DFT results

Within B1WC, Sc5CuS8 (F-43m) is found to have a calculated band gap E$_{g}$ of 2.14 eV. Within r2SCAN+SOC, a neutral S vacancy (site 3 of 3) in a sheet of WMoS3Se (36-atom cell) (remark: doubtful) is found to have an ionization potential (IP) of 5.93 eV. Neutral antisite Al on the As sublattice in trigonal Ti$_{6}$AlAs$_{2}$ (P31m, no. 157) (27-atom cell, from the pure elements) was studied in rev-vdW-DF2 (remark: doubtful: it includes the strain energy of another functional's geometry), where its formation enthalpy equals 2.23 eV. Within r2SCAN+rVV10, rhombohedral RuTlF$_{6}$ (R$\bar{3}$, no. 148) is found to have a calculated maximum bandgap in the neighbourhood of the Fermi energy of 1.482 eV and a calculated gap between the highest occupied and lowest unoccupied levels of 1.482 eV.